DFT results

PBEsol on HSE06 geometries predicts that the Sc$_{Sn}$ defect in rutile SnO$_{2}$ (space group P4$_{2}$/mnm, #136) (charge +1, spin 1, about C2v symmetry, nucleus: Sn with 6 O at 2.01 to 2.18 Å, 2.18 Å from the atom with the most spin, mean of 2 alike) (remark: not a gapped ground state in this method; the isotropic part lacks core polarization) has an isotropic ¹¹⁹Sn hyperfine coupling a of 80.5 MHz and an axial ¹¹⁹Sn hyperfine coupling b (A∥ = a + 2b) of 2.05 MHz.